| formula | case | theory | remark | result |
|---|---|---|---|---|
| SiO2-on-Si3N4 structure | interstitial O (charge 0; 0.5 Å into the amorphous Si3N4 from the interface; nearest its centre are O at 0.0 Å, Si at 1.6 Å and Si at 1.6 Å) in a stack | PBEsol on HSE06 geometries | atoms' shifts narrowly missed their lab check; one small model of the interface | initial-state Si 2p binding-energy shift caused by the defect (one atom 3.7 Å from the defect's centre, the higher in value of 2 sorts there) 0.09 eV; initial-state N 1s binding-energy shift caused by the defect (one atom 3.8 Å from the defect's centre) 0.24 eV |
| Si3N4/Si(111) interface | N vacancy (charge +1; 3.6 Å into the amorphous Si3N4 from the interface; nearest its centre are Si at 1.2 Å, Si at 1.4 Å and N at 2.1 Å) in a stack | PBEsol on HSE06 geometries | atoms' shifts narrowly missed their lab check; one small model of the interface; atoms move off their sites | initial-state Si 2p binding-energy shift caused by the defect (one atom 3.2 Å from the defect's centre, the higher in value of 2 sorts there) 0.44 eV; initial-state Si 2p binding-energy shift caused by the defect (one atom 3.5 Å from the defect's centre) 0.19 eV; initial-state Si 2p binding-energy shift caused by the defect (one atom 3.6 Å from the defect's centre) 0.48 eV |
| SiO2-covered 4H-SiC(11-20) | Si on C's site (charge 0; 3.7 Å into the 4H-SiC from the interface; nearest its centre are Si at 0.0 Å, Si at 2.2 Å and Si at 2.2 Å) in a stack | PBEsol on HSE06 geometries | atoms' shifts narrowly missed their lab check; one small model of the interface | initial-state Si 2p binding-energy shift caused by the defect (mean over 4 atoms 2.2 Å from the defect's centre) -0.49 eV; initial-state C 1s binding-energy shift caused by the defect (mean over 5 atoms 3.1 Å from the defect's centre, the lower in value of 2 sorts there) 0.01 eV; initial-state C 1s binding-energy shift caused by the defect (one atom 3.1 Å from the defect's centre, the higher in value of 2 sorts there) 0.11 eV; initial-state Si 2p binding-energy shift caused by the defect (one atom 3.1 Å from the defect's centre) 0.18 eV; initial-state C 1s binding-energy shift caused by the defect (mean over 5 atoms 3.2 Å from the defect's centre) 0.01 eV |
| HfSiO4/Si(001) interface | Si dangling bond (backed by two Si and one O) (charge 0; spin moment 1 μB; 0.7 Å into the Si from the interface; nearest its centre are Si at 0.0 Å, O at 1.7 Å and Si at 2.3 Å) in a stack | PBEsol on HSE06 geometries | atoms' shifts narrowly missed their lab check; one small model of the interface | initial-state Si 2p binding-energy shift caused by the defect (one atom 3.6 Å from the defect's centre) 0.04 eV; initial-state Si 2p binding-energy shift caused by the defect (one atom 3.7 Å from the defect's centre, the lower in value of 2 sorts there) -0.02 eV; initial-state Si 2p binding-energy shift caused by the defect (one atom 3.7 Å from the defect's centre, the higher in value of 2 sorts there) 0.04 eV; initial-state Si 2p binding-energy shift caused by the defect (mean over 2 atoms 3.8 Å from the defect's centre) 0.01 eV; initial-state Si 2p binding-energy shift caused by the defect (one atom 3.9 Å from the defect's centre) -0.01 eV; initial-state O 1s binding-energy shift caused by the defect (one atom 4.0 Å from the defect's centre) -0.02 eV |
| bilayer of a-Al2O3 on top of a-SiO2 | interstitial O (charge +1; spin moment 1 μB; 0.1 Å into the amorphous Al2O3 from the interface; nearest its centre are O at 0.0 Å, O at 1.3 Å and Al at 1.8 Å) in a stack | PBEsol on HSE06 geometries | atoms' shifts narrowly missed their lab check; one small model of the interface; a lower structure may be missing | initial-state Si 2p binding-energy shift caused by the defect (one atom 3.4 Å from the defect's centre) 0.48 eV; initial-state Al 2p binding-energy shift caused by the defect (one atom 3.6 Å from the defect's centre) 0.36 eV |
| amorphous SiO2 layer between (110)-oriented molybdenum electrodes with an additional 1.8 oxygen atoms per square nanometre | N on O's site (1.5 Å outside the electrode's outer plane; nearest its centre are N at 0.0 Å, Si at 1.7 Å and Mo at 2.1 Å) in a stack | PBEsol on r2SCAN geometries | atoms' shifts narrowly missed their lab check; one small model of the interface; the stack has a lower, rebuilt form | initial-state Si 2p binding-energy shift caused by the defect (one atom 1.7 Å from the defect's centre) -0.04 eV; initial-state Mo 3d binding-energy shift caused by the defect (one atom 2.1 Å from the defect's centre, the 3rd highest in value of 3 sorts there) -0.21 eV; initial-state Mo 3d binding-energy shift caused by the defect (one atom 2.1 Å from the defect's centre, the 2nd highest in value of 3 sorts there) 0.04 eV; initial-state Mo 3d binding-energy shift caused by the defect (one atom 2.1 Å from the defect's centre, the highest in value of 3 sorts there) 0.33 eV; initial-state O 1s binding-energy shift caused by the defect (one atom 2.8 Å from the defect's centre, the lower in value of 2 sorts there) -0.17 eV; initial-state O 1s binding-energy shift caused by the defect (one atom 2.8 Å from the defect's centre, the higher in value of 2 sorts there) -0.03 eV |
| Al2O3/Si(001) interface | O vacancy with added 2 H (charge 0; 0.2 Å into the Si from the interface; nearest its centre are Si at 1.0 Å, H at 1.4 Å and O at 1.4 Å) in a stack | PBEsol on HSE06 geometries | atoms' shifts narrowly missed their lab check; one small model of the interface; includes a wider rearrangement of the stack | initial-state Si 2p binding-energy shift caused by the defect (one atom 4.1 Å from the defect's centre) -0.13 eV; initial-state O 1s binding-energy shift caused by the defect (one atom 4.2 Å from the defect's centre) 0.17 eV; initial-state O 1s binding-energy shift caused by the defect (one atom 4.5 Å from the defect's centre) 0.13 eV; initial-state O 1s binding-energy shift caused by the defect (one atom 4.8 Å from the defect's centre) 0.08 eV; initial-state Al 2p binding-energy shift caused by the defect (one atom 5.1 Å from the defect's centre) 0.15 eV; initial-state Si 2p binding-energy shift caused by the defect (one atom 5.1 Å from the defect's centre) 0.09 eV |
| SiO2 on relaxed Si0.25Ge0.75(001) | Ge dangling bond (backed by two Ge and one Si) with added F (charge 0; 0.2 Å into the amorphous SiO2 from the interface; nearest its centre are F at 0.9 Å, Ge at 0.9 Å and Si at 2.8 Å) in a stack | PBEsol on HSE06 geometries | atoms' shifts narrowly missed their lab check; one small model of the interface; the alloy is an ordered stand-in | initial-state Si 2p binding-energy shift caused by the defect (one atom 4.3 Å from the defect's centre) -0.07 eV; initial-state Ge 2p binding-energy shift caused by the defect (mean over 2 atoms 4.5 Å from the defect's centre) 0.04 eV; initial-state O 1s binding-energy shift caused by the defect (one atom 4.7 Å from the defect's centre) -0.06 eV; initial-state O 1s binding-energy shift caused by the defect (one atom 4.8 Å from the defect's centre) -0.07 eV |